Simulation summary

* Ga5NP4 (Imm2), on the lattice of Al5NP4: r²SCAN+rVV10 calculated smallest direct gap 0.639 eV
* SiGe (Pmm2): r²SCAN calculated smallest direct gap 0.865 eV
* Ag2CdZn3AlGaS8 (P1): DD-RSH-CAM calculated smallest direct gap 3.503 eV
* ZrGeO4 (I41/amd), +1% biaxial strain in the (001) plane, other dimensions held: r²SCAN+rVV10 calculated smallest direct gap 4.992 eV